Computed values

Calculations on a Cu atom occupying a Hg lattice site in Zn3HgS4 (space group P-4m2, no. 115) (under +1.2% of biaxial strain in the (001) plane (on the ordered crystal's own axes), 1 in 4) with PBEsol yield a substitutional energy of 0.33 eV. Calculations on a C atom occupying a N lattice site in SrAgN (space group P4_2/mmc, no. 131) (1 in 8) with HSE06 (remark: doubtful: the k-mesh, or the interpolation on it, may be too coarse) yield a net spin magnetisation per cell of 1 Bohr magnetons and a largest single-site spin moment (m_max) of 0.338 Bohr magnetons.